DFT results

LDA predicts that CuZrI6 (space group C2) (remark: doubtful: the moment doesn't fit the electron count, so bands are partly filled on this k-mesh) has a largest spin moment on one atom of 0.237 μB. PBEsol gives Cr8Ru5 (space group R-3m) a volume of 12 Å³/atom.